Simulation summary

At the GGA-PBEsol level, PbSrF4 in R-3m (on the lattice of BaSrF4) shows a softest optical mode frequency at q = 0 (negative if unstable) of 54.43 cm-1.
According to PET-OMat-S (machine-learned potential), Al1 N2 W1 in Pmm2, No. 25 has a softest optical mode frequency at q = 0 (negative if unstable) of 137.5 cm-1.